Computed values

WC gives Pb3SnSe2S2 [No. 12] (remark: doubtful: it includes the strain energy of another functional's geometry) a formation energy referenced to the C2/m phases of Pb3SnS4 and Pb3SnSe4 of 6.487 meV/atom.